Task: estimate the HSE06 result for the (11-20) surface plane of epsilon-Ni3N (9.1 Å film).
Answer: work function 4.6 eV

Q: What does vdW-DF-cx give for Sb substituting for Hf in cubic Hf3N4 (I-43d) (1 in 12) (remark: doubtful: it includes the strain energy of another functional's geometry)?
A: The energy of substitution is 7.3 eV.

Q: What does r²SCAN give for the (110) surface plane of VAu3 (P4/nmm) (8.8 Å film) (remark: doubtful: the cell isn't fully relaxed)?
A: The density of states N(E) averaged over approximately EF ± 0.2 eV is 0.459 states/eV per atom, the electron spin polarization in an energy window around EF is 26.93 % and the maximum local spin moment is 1.954 μ_B.

Task: estimate the PET-OMat-S (machine-learned potential) result for the (10-10) surface plane of La3RuIn (P63/mmc) (13.0 Å film).
Answer: surface energy per unit area 0.4 J m-2

Task: estimate the Stillinger-Weber (force field) result for HgZn4S4Se (Imm2).
Answer: mean atomic volume 21 Å^3/atom

Task: estimate the mTASK result for the (100) surface plane of MgCd2S2Se (Imm2) (8.3 Å film).
Answer: VBM depth below vacuum 6.4 eV

Task: estimate the WC result for an O dopant on a F site (O_F) in cubic perovskite KFeF3 (16.7% O).
Answer: density of states N(E) averaged over approximately EF ± 0.4 eV 0.510 states/eV per atom, electron spin polarization in an energy window around EF -78.36 %, total spin magnetic moment of the cell 8.833 μ_B and maximum local spin moment 3.651 μ_B

Q: What does PBEsol give for a (001) thin film of Mn4Al3 (about 10 Å thick ({100} on the underlying cubic axes))?
A: The density of states N(E) averaged over approximately EF ± 0.2 eV is 0.982 states/eV per atom.

Task: estimate the r²SCAN result for the (11-20) surface plane of MgS2 (R-3m) (5.9 Å film).
Answer: surface energy per unit area 0.7 J m-2

Task: estimate the r2SCAN+D3(BJ) result for Cu2ZnGeS2Te2 (Fmm2).
Answer: density of states N(E) averaged over approximately EF ± 0.4 eV 0.109 states/eV per atom

Task: estimate the r²SCAN result for the (110) surface plane of HfTiMnRh (P4mm) (4.4 Å film) (remark: doubtful).
Answer: magnetic moment per atom 0.5 μB/atom

Q: What does MACE-MPA-0 (machine-learned potential) give for IrCo5Ni (I4mm) (remark: without LO-TO splitting)?
A: The highest optical phonon frequency at Γ is 222 cm-1.